DFT results

low-density a-InGaZnO$_4$ model with ρ = 4.75 g·cm⁻³, O atom (bonded to 1 In, 1 Ga and 1 Zn; 3.34 Å from the defect) at interstitial H (charge -1; as a hydroxyl; nearest metals In at 2.7 Å, In at 2.8 Å, In at 2.8 Å, Ga at 2.8 Å and Ga at 2.9 Å) by LAK on r2SCAN geometries (remark: such values missed their lab check; a learned potential made the glass; it may ionize in a larger cell; metals trap two of the electrons, and in HSE06 such forms are almost never as stable as charge +1; includes a lasting rearrangement of the glass) → C_Q(¹⁷O) 2.78 MHz